Cd2SSe in P3m1 was studied in GGA-PBEsol, where its elastic modulus C33 equals 88.51 GPa, its elastic modulus C44 equals 13.62 GPa, its Voigt-Reuss-Hill Poisson ratio ν_VRH equals 0.371, its polycrystalline P-wave velocity equals 3.840 km/s, its shear sound speed (polycrystalline) equals 1.740 km/s and its Debye temperature derived from elastic moduli equals 195.9 K.